DFT results

PBEsol+D3 predicts that the (11-20) surface of RbNaHg2Br6 [R-3] (14.2 Å film) (remark: doubtful: the cells may differ in a second way, such as a distortion that only some of them made, so their differences needn't come from the stated change) has a calculated band gap of 2.39 eV. DFT (LDA) predicts that LiCsBr<sub>2</sub> [Immm, orthorhombic] has a calculated band gap of 4.17 eV.